First-principles data

rev-vdW-DF2 gives inward diffusion of F at the Ir(111) surface (the most weakly bound atom of an adsorbed layer of 5.2 F atoms/nm² (3 per cell), with the others left on the surface, from its most stable site on the surface to that 2.15 to 4.3 Å deep) (remark: not checked against measurements; metastable, as a structure with another adatom moved lies lower; rough, as the saddle is mainly a motion of other atoms; the saddle leads to a state with a displaced host atom; the saddle leads to a state with another adatom moved) a zero-point energy correction to the barrier of 0 eV.